Computed values

* amorphous multicomponent oxide with In, Ga and Zn cations in a mole ratio of 3:1:1, In atom (bonded to 6 O; 3.68 Å from the defect) at an O vacancy (charge +2; the missing O was bonded to 2 In and 1 Ga; nearest metals Ga at 2.1 Å, In at 2.2 Å, In at 2.3 Å, In at 3.2 Å and Zn at 3.3 Å): DFT (r2SCAN) (remark: not checked against measurements; a learned potential made the glass; includes a lasting rearrangement of the glass; without the cell's charged background, about 0.2 eV higher per unit of positive charge; with the core hole its sign may differ) In 1s binding energy shift in the initial-state approximation, relative to the In mean in the pristine film -0.20 eV, In 1s BE shift (initial state only, same atom, defective minus pristine) -0.11 eV
* cobalt (No. 225), atomic Cl_ads on the (111) face, Cl adsorbed at the close-packed B step (triangular microfacet) of unreconstructed stepped (332) with 11.3 Å wide terraces, coordinated to 2 edge Co, one adsorbate every 7.3 Å along the step: DFT-PBEsol magnetic moment on the Cl atom 0.1 μB
* ZrCl4 on As-dimer-terminated GaAs(100)-(2×2) with an H coverage of one per dimer, non-dissociative adsorption, θ = 0.78 nm⁻²: rev-vdW-DF2//r2SCAN+rVV10 (remark: not checked against measurements) adsorption energy (negative if bound) -0.75 eV
* InSb (F-43m) with Ge replacing 6.25% of the Sb atoms (9.0×10²⁰ cm⁻³), neutral dopant repeated periodically, cell clamped at the dopant-free r2SCAN+rVV10 lattice, SO coupling ignored: TASK on r2SCAN geometries (remark: not checked against measurements) Fermi energy below the valence band edge for jellium doping of the pure host to the same hole density 0.322 eV